| Compound | Symmetry | System | Theory | Remark | Result |
|---|---|---|---|---|---|
| gaseous AlEt2Cl | - | name: chlorodiethylaluminium | ωB97M-V without VV10//ωB97X-D3(BJ) | - | dipole moment 2.09 D |
| individual Pt atom on a free-standing 1H-WSe2 membrane with a single-atom W vacancy | - | adsorbed state for incidence from below | r2SCAN+rVV10 | - | Bader charge of Pt -0.06 e; Hirshfeld moment of Pt 0.00 μB; net spin moment 0 μB; shortest Pt-Se distance 2.44 Å; shortest Pt-W distance 2.84 Å |
| non-defect Si-O bond near the interface of a-SiO2 covered by a-ZrO2 | - | 1.4 Å into the amorphous SiO2 from interface 1, total charge 0, reaction: Si-O + H2 → Si-H + H-O | RPBE + transition-state theory with a kT/h prefactor | one path at one site in one model; the products have a lower arrangement; not checked against measurements | log10 of the zero-point-corrected reverse rate per second (at 125 °C) 0.9; log10 of the zero-point-corrected reverse rate per second (at 400 °C) 6.0 |
| a Si dangling bond (backed by three Si) with added H near the interface of HfO2 on Si(001) | - | 0.6 Å into the Si from interface 1, the upper (001) face of Si against HfO2 | HISS | one site in one model; a lower structure may be missing; the same calculation in HSE06 missed its lab check | passivation reaction energy (negative if exothermic) exchanging atoms with H2 molecules (Fermi level at mid-gap of Si) -1.10 eV |
| zinc blende boron phosphide | - | titanium substituting for boron, charge state +1, off-center Ti, free-carrier scattering neglected, defect concentration 1×10²⁰ cm⁻³ | HSE06 (partly with r2SCAN force constants) + T-matrix and Boltzmann transport | the same calculation in r2SCAN missed its lab check on dopants that give free carriers; from a small supercell, whose images affect the defect strongly | lattice thermal conductivity at 300 K (with only the defect's mass change) 249 W/(m K); lattice thermal conductivity at 300 K (with only the defect's force-constant change) 198 W/(m K) |
| diamond cubic Si | Fd-3m | interstitial Mo, charge +1, spin 1/2, about C3v symmetry, nucleus: Si with 4 Si at 2.35 to 2.46 Å and 1 Mo at 2.72 Å, 2.72 Å from the atom with the most spin, mean of 3 alike | r2SCAN on HSE06 geometries | sensitive to the k-mesh | net spin on the atom (in its Voronoi cell) 0.059 electrons |
| the gas-phase dissociative ionization e⁻ + GaH3(NHMe2) → GaH2(NHMe2) + H⁺ + 2 e⁻ | - | - | r2SCAN-D4//ωB97X-D3(BJ) | not checked against measurements | thermochemical threshold energy at 0 K 17.05 eV |
| Ir_4 on α-cristobalite SiO2(101) with 4.9 Cl/nm² | - | - | r2SCAN+rVV10 | this method missed its lab check; reactions weren't searched for, so a lower one may exist | energy of a form that breaks surface bonds, relative to the lowest intact form -4.23 eV |
| isolated Al atom dissolved in sp²-bonded a-BN | - | charge state +1, averaged over cells | r2SCAN meta-GGA | the glass is a bond-switching model | Bader charge of Al (at the start of migration) 2.42 e; net spin moment (at the start of migration) 0 μB; distance from Al to its nearest atom (at the start of migration) 1.83 Å; strain energy of the glass (at the start of migration) 2.69 eV |
| amorphous InGaZnO4 | - | O atom (bonded to 1 In, 2 Ga and 1 Zn; 3.07 Å from the defect) at an O vacancy holding one H (charge +1; as H on metal; the missing O was bonded to 1 In, 2 Ga and 1 Zn; nearest metals Zn at 2.0 Å, Ga at 2.2 Å, In at 2.3 Å, Zn at 3.3 Å and Ga at 3.4 Å) | HSE06 on r2SCAN geometries | such values missed their lab check; a learned potential made the glass; includes a lasting rearrangement of the glass; the sign means little, as η is near 1 | quadrupole coupling C_Q of ¹⁷O 2.56 MHz |
| complexation reaction [SnF4(H2O)2] + F⁻ ⇌ [SnF5(H2O)]⁻ + H2O in aqueous solution | - | - | ωB97M-V/SMD//B3LYP-D4 with 12 explicit outer waters | this method missed its lab check; the method's mean absolute error on like measurements is 1.8 log units | log10 of the binding constant at 25 °C 4.7; standard Gibbs energy of reaction at 25 °C -26.9 kJ/mol |
| T-phase (P42/nmc) HfO2 (110) film with 2 layers of metal ions and vacuum on both sides | - | indices in the a, b, c = 3.6, 3.6, 5.2 Å setting, adsorbate-free, no symmetry breaking allowed | HSE06 on r2SCAN+rVV10 geometries | this method missed its lab check; keeps its phase only while its symmetry is held; the k-mesh can miss a band edge | ionisation energy (from the bulk band edge, mean of both faces) 8.40 eV |
| C5H5 adsorbed on Co(0001) | - | slab cell with a surface area of 1.33 nm² | r2SCAN+rVV10//rev-vdW-DF2 | not checked against measurements; its magnetic state may differ from rev-vdW-DF2's | mean formation energy per adsorbate (1.5 per nm², against CH4(g) and H2(g)) 5.00 eV; mean formation energy per adsorbate (2.3 per nm², against CH4(g) and H2(g)) 5.11 eV; mean formation energy per adsorbate (3.0 per nm², against CH4(g) and H2(g)) 5.26 eV |
| Si dangling bond (backed by three N) with added H near the interface of SiO2 on Si3N4 (model 2) | - | 2.3 Å deep in a-Si3N4, measured from interface 1 | HSE06 hybrid DFT | one site in one model; a lower structure may be missing; not checked against measurements | binding energy (positive if bound) relative to a free H atom (charge 0 before and after) 4.05 eV; binding energy (positive if bound) relative to a free H atom (Fermi level at the VBM of amorphous Si3N4) 2.66 eV; binding energy (positive if bound) relative to a free H atom (Fermi level at mid-gap of amorphous Si3N4) 4.05 eV; binding energy (positive if bound) relative to a free H atom (Fermi level at the CBM of amorphous Si3N4) 2.29 eV |
| rutile germanium dioxide | P4_2/mnm, tetragonal | copper substituting for germanium, charge -1, spin 1, about D2h symmetry, nucleus: Ge with 6 O at 1.84 to 1.92 Å, 2.85 Å from the atom with the most spin, mean of 2 alike | r2SCAN on HSE06 geometries | - | quadrupole coupling eQVzz/h of ⁷³Ge -22.7 MHz; net spin on the atom (in its Voronoi cell) -0.001 electrons |
| amorphous multicomponent oxide with In, Ga and Zn cations in a mole ratio of 5:1:6 | - | O atom (bonded to 1 In and 3 Zn; 3.93 Å from the defect) at interstitial H (charge -1; as H on metal; nearest metals Zn at 1.7 Å, Zn at 1.8 Å, Zn at 2.7 Å, Zn at 3.1 Å and Zn at 3.2 Å) | HSE06 on r2SCAN geometries | such values missed their lab check; a learned potential made the glass; usually not the lowest form at this charge | quadrupole coupling C_Q of ¹⁷O -2.22 MHz |